Calculated properties

CaIn2O4 (space group Fd-3m), Mg on In's site by r²SCAN with HSE06 band edges (remark: further charges may be stable) => 300 K emission peak width (FWHM) for capture of a CBM electron by the 0 charge state 0.62 eV
AlIr3Y2(0001) (space group R-3m), outermost layer Al, subsurface Y and, on the other side, outermost layer Y, subsurface 3 Ir by r2SCAN meta-GGA => mean surface excess energy per unit area 1.96 J/m², mean direction-averaged surface stress (tensile positive) 4.2 N/m
Au2O4Sr(121) (space group I4_1/a), outermost layer a half-occupied layer of Au, subsurface O, from the bulk band edges by HSE06 hybrid DFT => EA 3.59 eV
Ag2CuS4Sb(110) (space group I-42m), outermost layer Ag2S2, subsurface CuSbS2 by r2SCAN meta-GGA => work function 5.81 eV